Computed values

Task: estimate the DFT (PBEsol) result for a neutral Br-on-I antisite (next to 2 Cs and 4 Rb) in Rb2Cs3Br2I3 (I4/mmm) (30-atom simulation cell).
Answer: mean outward displacement of first-shell atoms from the defect site -0.088 Å and largest displacement magnitude among host-lattice atoms 0.172 Å

Q: What does DFT (PBE) give for a neutral Ga-on-As antisite (site 1 of 6) in Al5GaAs6 (P3m1) (48-atom simulation cell)?
A: The mean outward displacement of first-shell atoms from the defect site is 0.064 Å and the largest displacement magnitude among host-lattice atoms is 0.107 Å.

Q: What does DFT (PBEsol) give for a neutral N monovacancy in rock-salt InN (32-atom simulation cell)?
A: The mean outward displacement of first-shell atoms from the defect site is 0.018 Å and the largest displacement magnitude among host-lattice atoms is 0.018 Å.

Q: What does DFT (PBE) give for a neutral La monovacancy in AlLaO3 (I4/mcm) (40-atom simulation cell)?
A: The mean outward displacement of first-shell atoms from the defect site is 0.091 Å and the largest displacement magnitude among host-lattice atoms is 0.293 Å.

Task: estimate the DFT (PBEsol) result for a neutral Y monovacancy in LuYF6 (P2/m) (32-atom simulation cell).
Answer: mean outward displacement of first-shell atoms from the defect site 0.343 Å and largest displacement magnitude among host-lattice atoms 1.726 Å

Q: What does DFT (PBE) give for a neutral Na monovacancy in AlNaSi2O6 jadeite (40-atom simulation cell)?
A: The mean outward displacement of first-shell atoms from the defect site is 0.029 Å and the largest displacement magnitude among host-lattice atoms is 0.089 Å.

Q: What does DFT (PBE) give for a neutral O monovacancy in perovskite SnBaO3 (40-atom simulation cell)?
A: The mean outward displacement of first-shell atoms from the defect site is 0.002 Å and the largest displacement magnitude among host-lattice atoms is 0.084 Å.

Task: estimate the DFT (PBE) result for a neutral Mg monovacancy in MnMgGe (P4/nmm) (24-atom simulation cell).
Answer: mean outward displacement of first-shell atoms from the defect site 0.000 Å and largest displacement magnitude among host-lattice atoms 0.162 Å

Q: What does DFT (PBE) give for a neutral N monovacancy (site 1 of 2) in AlSc2N3 (Immm) (30-atom simulation cell)?
A: The mean outward displacement of first-shell atoms from the defect site is 0.071 Å and the largest displacement magnitude among host-lattice atoms is 0.129 Å.

Task: estimate the r2SCAN meta-GGA result for a neutral S monovacancy in Be4Se3S (P-43m) (64-atom simulation cell).
Answer: mean outward displacement of first-shell atoms from the defect site -0.079 Å and largest displacement magnitude among host-lattice atoms 0.079 Å

Q: What does DFT (PBEsol) give for a neutral Mg monovacancy in HgMgS2 (R3m) (28-atom simulation cell)?
A: The mean outward displacement of first-shell atoms from the defect site is -0.086 Å and the largest displacement magnitude among host-lattice atoms is 0.216 Å.

Q: What does DFT (PBE) give for a neutral Ti monovacancy (site 3 of 4) in Ti7ZrN4 (Amm2) (24-atom simulation cell)?
A: The mean outward displacement of first-shell atoms from the defect site is 0.075 Å and the largest displacement magnitude among host-lattice atoms is 0.100 Å.